Task: estimate the r²SCAN+rVV10 result for GeTaWS7 [P1].
Answer: magnetic moment 0.00 μ_B/atom

Task: estimate the r²SCAN result for L10 PtCd.
Answer: V/N 17.0 Å3/atom

Task: estimate the r²SCAN result for the (11-1) face of monoclinic V(AsO3)(O2) [Cc, No. 9].
Answer: surface energy σ 0.25 J m⁻²

Task: estimate the r²SCAN result for Cu3Si3B2 [P-1].
Answer: E_form 0.07 eV per atom

Q: What does r²SCAN+rVV10 give for monoclinic CaHg2O3 [C2/c, No. 15]?
A: The V/N is 15.6 Å3/atom.

Q: What does r²SCAN give for cubic Fe3GeH(221) [Pm-3m, No. 221]?
A: The surface energy σ is 1.47 J m⁻².

Task: estimate the r²SCAN+rVV10 result for NaCl-type scandium monoarsenide(100).
Answer: surface energy σ 0.92 J m⁻²

Q: What does r²SCAN give for cubic Fe3Rh [Fm-3m, No. 225]?
A: The density is 8.92 g/cm^3, the energy above the lowest-energy combination of other phases is 23 meV atom⁻¹, the atomization energy per atom is 5.00 eV per atom and the DOS at the Fermi level is 0.28 per eV per atom.

Task: estimate the HSE result for tetragonal ordered Cs0.8Rb0.2Au [I4/m, No. 87].
Answer: computed band gap 2.52 eV

Q: What does r²SCAN+rVV10 give for monoclinic LaZnS3 [P21/c, No. 14] (spin polarisation off)?
A: The E_form is -1.61 eV per atom.

Measurements on AlPO4 (hexagonal, P3121) find a density of 2.59 g/cm³ (298 K).
Task: estimate the r²SCAN result for orthorhombic aluminum orthophosphate [Imm2, No. 44].
Answer: density 1.62 g/cm^3, energy above the lowest-energy combination of other phases 186 meV atom⁻¹ and atomization energy per atom 5.73 eV per atom

Q: What does r²SCAN give for orthorhombic Ca3LaMnBi5 [Amm2, No. 38]?
A: The V/N is 32.2 Å3/atom.